We ran r²SCAN on HSE06 geometries on a vacancy of O in HfO2 (Pca21) (charge +1, spin 1/2, on the O site with 3 Hf at a mean 2.10 Å, about C1 symmetry, nucleus: Hf with 6 O at 2.10 to 2.20 Å, with the most spin) (remark: hardly checked against measurements for such a metal; the electron may be partly the host's own; the orbital term is left out, and may be large; the isotropic part lacks core polarization) and found that its isotropic ¹⁷⁷Hf hyperfine coupling a is 199 MHz and its axial ¹⁷⁷Hf hyperfine coupling b (A∥ = a + 2b) is 13.2 MHz.